Simulation summary

| Compound | Case | Functional | Remark | Directionally averaged hole effective mass (harmonic mean) [m_e] |
|---|---|---|---|---|
| α-Si3N4 | +4.5% shear, axes [1-100] and [0001] | DFT-PBE | doubtful | 1.387 |